Within DFT-PBEsol, CoPt3GeSi3 in Pm ((010) in-plane biaxial strain of -2.4%) is found to have a density of states within about 0.2 eV of the Fermi level of 0.257 states/eV per atom, an energy relative to the unstrained cell of 13.12 meV/atom and a mean in-plane stress, positive in tension of -6.156 GPa.
Ta2NbGa2 in P4/mbm was studied in DFT-HSE06, where its density of states within about 0.2 eV of the Fermi level equals 0.255 states/eV per atom, its shear modulus (Hill average) equals 115.3 GPa, its Young's modulus (Hill average) equals 289.1 GPa, its elastic constant C11 equals 328.5 GPa, its elastic constant C12 equals 135.2 GPa and its elastic constant C13 equals 135.4 GPa.
Within DFT-r2SCAN, PuSe in Pm-3m is found to have a density of states within about 0.2 eV of the Fermi level of 0.751 states/eV per atom, a mean Fermi velocity of 2.267 10⁵ m/s, a spin polarisation near the Fermi level of 99.69 % and a largest spin moment on one atom of 5.403 μB.
Sr2CaGa2As4 in C2/m (-3.6% biaxial strain in the (001) plane) was studied in DFT-PBEsol, where its density of states within about 0.2 eV of the Fermi level equals 0.066 states/eV per atom, its energy relative to the unstrained cell equals 18.77 meV/atom and its mean in-plane stress, positive in tension equals -3.542 GPa.
Mo5Ge in Cmmm was studied in DFT-r2SCAN (remark: doubtful: the average over energy may be far from the value at the Fermi level itself, and can even change the other way), where its density of states within about 0.2 eV of the Fermi level equals 0.785 states/eV per atom.
ScAuGa in P-6m2 was studied in DFT-r2SCAN, where its density of states within about 0.2 eV of the Fermi level equals 0.514 states/eV per atom and its mean Fermi velocity equals 5.217 10⁵ m/s.
TiBi2FeO6 in R-3 ((0001) in-plane biaxial strain of -1.5%) was studied in DFT-PBEsol, where its density of states within about 0.2 eV of the Fermi level equals 0.435 states/eV per atom, its spin polarisation near the Fermi level equals -99.21 %, its largest spin moment on one atom equals 3.572 μB, its energy relative to the unstrained cell equals 5.033 meV/atom and its mean in-plane stress, positive in tension equals -4.059 GPa.
Within DFT-PBEsol, NpFe2Si2 in I4/mmm ((001) in-plane biaxial strain of +3%) is found to have a density of states within about 0.2 eV of the Fermi level of 2.048 states/eV per atom, a spin polarisation near the Fermi level of 72.08 %, a largest spin moment on one atom of 3.140 μB, an energy relative to the unstrained cell of 23.09 meV/atom and a mean in-plane stress, positive in tension of 8.961 GPa.